Simulation summary

We ran r2SCAN+rVV10 on t-phase ZrO₂ (space group P42/nmc) with 12.5 cation% Gd and 12.5 cation% Ta (stress-free, Zr₂₄Gd₄Ta₄O₆₄ SQS supercell, one configuration) (remark: not checked against measurements) and found that its shortest axis of the pseudocubic unit cell is 5.121 Å, its intermediate pseudocubic lattice parameter is 5.135 Å and its longest pseudocubic axis is 5.205 Å.
When the gas-phase reaction ReCp(CO)2(PMe3) → ReCp(CO)2 + PMe3 is calculated with ωB97M-V//PBE0-D3(BJ) (remark: not checked against measurements), the BDE at 298 K is 290.0 kJ mol⁻¹, the G(products) − G(reactants) at 298 K and 1 bar is 236 kJ mol⁻¹, the G(products) − G(reactants) at 500 K and 1 bar is 198 kJ mol⁻¹ and the G(products) − G(reactants) at 700 K and 1 bar is 160 kJ mol⁻¹.